Compound  System  Method  Energy of the S = 1/2 state relative to the S = 3/2 state [kJ/mol]  Energy of the S = 5/2 state relative to the S = 3/2 state [kJ/mol]
gaseous Co(C9H18N)4 (C9H18N has SMILES CC(C)(C)C(=[N-])C(C)(C)C)  from the crystal, s.g. P1̄, 2 f.u./primitive cell  r²SCAN on an unrelaxed geometry taken from a crystal  35  127
gaseous Co(C12H28NP2Se2)2 (C12H28NP2Se2 has SMILES CC(C)P(=[Se])(N=P([Se-])(C(C)C)C(C)C)C(C)C)  from the crystal, s.g. P1̄, 2 f.u./primitive cell  r²SCAN on an unrelaxed geometry taken from a crystal  77  384